DFT results

At the DFT (r2SCAN) level, Ge DB with Ge_2O backbonding near the Al2O3/Ge(001) interface (0.2 Å into the Ge from interface 2, the lower (001) face of Ge against Al2O3, Fermi level at the VBM of Ge, against H2 molecules) (remark: one site in one model; not checked against measurements) shows a defect formation energy at charge +1, measured from the H-passivated configuration of the site of 0.52 eV, a defect formation energy at charge 0, measured from the H-passivated configuration of the site of 0.57 eV and a defect formation energy at charge -1, measured from the H-passivated configuration of the site of 0.51 eV.

At the DFT (r2SCAN) level, a Si dangling bond (backed by three Si, a centre of the Pb family) near the interface of HfO2/SiO2/Si(110) (0.9 Å into the Si from interface 4, the lower (110) face of Si against SiO2, Fermi level at the VBM of Si, against H2 molecules) (remark: one site in one model; not checked against measurements) shows a defect formation energy at charge +1, measured from the H-passivated configuration of the site of 1.11 eV, a defect formation energy at charge 0, measured from the H-passivated configuration of the site of 1.05 eV and a defect formation energy at charge -1, measured from the H-passivated configuration of the site of 1.81 eV.

According to HISS, a C dangling bond (backed by three Si) near the interface of nitrided SiO2 on 4H-SiC(11-20) (0.8 Å into the 4H-SiC from interface 2, Fermi level at the VBM of 4H-SiC, against H2 molecules) (remark: one site in one model; not checked against measurements) has a defect formation energy at charge +1, measured from the H-passivated configuration of the site of 2.52 eV, a defect formation energy at charge 0, measured from the H-passivated configuration of the site of 2.21 eV and a defect formation energy at charge -1, measured from the H-passivated configuration of the site of 4.40 eV.

According to HISS, the •Si≡N3 defect near the interface of Si3N4 on polar-face GaN (1.0 Å into the amorphous Si3N4 from interface 2, the N face, (000-1), of GaN against Si3N4, Fermi level at the VBM of GaN, against H2 molecules) (remark: one site in one model; not checked against measurements) has a defect formation energy at charge +1, measured from the H-passivated configuration of the site of -1.59 eV, a defect formation energy at charge 0, measured from the H-passivated configuration of the site of 1.78 eV and a defect formation energy at charge -1, measured from the H-passivated configuration of the site of 5.56 eV.

According to DFT (r2SCAN), a near-interface Ge dangling bond backed by three Ge, GeO2 on Ge(001) (1.5 Å into the Ge from interface 2, Fermi level at the VBM of Ge, against H2 molecules) (remark: one site in one model; not checked against measurements) has a defect formation energy at charge 0, measured from the H-passivated configuration of the site of 0.77 eV and a defect formation energy at charge -1, measured from the H-passivated configuration of the site of 0.60 eV.

At the HISS level, a Si dangling bond (backed by three Si, a centre of the Pb family) near the interface of SiO2 on Si(001) under 1.5% biaxial compression (0.9 Å into the Si from interface 1, Fermi level at the VBM of Si, against H2 molecules) (remark: one site in one model; not checked against measurements) shows a defect formation energy at charge +1, measured from the H-passivated configuration of the site of 1.24 eV, a defect formation energy at charge 0, measured from the H-passivated configuration of the site of 1.22 eV and a defect formation energy at charge -1, measured from the H-passivated configuration of the site of 2.28 eV.

According to hybrid DFT (HSE06), Si DB with Si_2O backbonding near the HfO2/Si(001) interface (0.5 Å into the Si from interface 1, the upper (001) face of Si against HfO2, Fermi level at the VBM of Si, against H2 molecules) (remark: one site in one model; not checked against measurements) has a defect formation energy at charge +1, measured from the H-passivated configuration of the site of 1.04 eV, a defect formation energy at charge 0, measured from the H-passivated configuration of the site of 1.33 eV and a defect formation energy at charge -1, measured from the H-passivated configuration of the site of 2.36 eV.

At the DFT (r2SCAN) level, a threefold-coordinated Ga with a dangling bond, bonded to two As and one O, near the interface of Al2O3 on the cation-terminated In0.5Ga0.5As(001) surface (0.4 Å into the In0.5Ga0.5As from interface 1, the upper cation-terminated (001) face of In0.5Ga0.5As against Al2O3, Fermi level at the VBM of In0.5Ga0.5As, against H2 molecules) (remark: one site in one model; not checked against measurements) shows a defect formation energy at charge +1, measured from the H-passivated configuration of the site of 0.21 eV, a defect formation energy at charge 0, measured from the H-passivated configuration of the site of 0.77 eV and a defect formation energy at charge -1, measured from the H-passivated configuration of the site of 1.50 eV.

According to HISS, a Si dangling bond (backed by two Si and one O) near the interface of Al2O3 on Si(001) (0.6 Å into the Si from interface 1, the upper (001) face of Si against Al2O3, Fermi level at the VBM of Si, against H2 molecules) (remark: one site in one model; not checked against measurements) has a defect formation energy at charge +1, measured from the H-passivated configuration of the site of 0.59 eV, a defect formation energy at charge 0, measured from the H-passivated configuration of the site of 1.26 eV and a defect formation energy at charge -1, measured from the H-passivated configuration of the site of 2.54 eV.

At the DFT (r2SCAN) level, a Ge_2Si≡Ge• centre near the interface of SiO2 on relaxed Si0.25Ge0.75(001) (0.5 Å into the Si0.25Ge0.75 from interface 2, Fermi level at the VBM of Si0.25Ge0.75, against H2 molecules) (remark: one site in one model; not checked against measurements) shows a defect formation energy at charge +1, measured from the H-passivated configuration of the site of 1.41 eV, a defect formation energy at charge 0, measured from the H-passivated configuration of the site of 0.87 eV and a defect formation energy at charge -1, measured from the H-passivated configuration of the site of 1.01 eV.

According to DFT (r2SCAN), an N DB with two Ga back bonds and one Al back bond near the Si3N4/Al0.25Ga0.75N interfaces on the polar faces (1.0 Å into the Al0.25Ga0.75N from interface 2, the N face, (000-1), of Al0.25Ga0.75N against Si3N4, Fermi level at the VBM of Al0.25Ga0.75N, against H2 molecules) (remark: one site in one model; the defect moves or rebonds away from this site; not checked against measurements) has a defect formation energy at charge -1, measured from the H-passivated configuration of the site of 2.40 eV.

According to hybrid DFT (HSE06), an N dangling bond (backed by three Si) near the interface of Si3N4 on Si(111) (5.1 Å into the amorphous Si3N4 from interface 1, Fermi level at the VBM of Si, against H2 molecules) (remark: one site in one model; not checked against measurements) has a defect formation energy at charge -1, measured from the H-passivated configuration of the site of 1.20 eV.

At the DFT (r2SCAN) level, a silicon dangling bond with one germanium and two silicon neighbors close to the interface of nitrided SiO2 on Si0.75Ge0.25(110) coherently strained to silicon (1.0 Å into the Si0.75Ge0.25 from interface 2, Fermi level at the VBM of Si0.75Ge0.25, against H2 molecules) (remark: one site in one model; not checked against measurements) shows a defect formation energy at charge +1, measured from the H-passivated configuration of the site of 1.38 eV, a defect formation energy at charge 0, measured from the H-passivated configuration of the site of 1.10 eV and a defect formation energy at charge -1, measured from the H-passivated configuration of the site of 1.53 eV.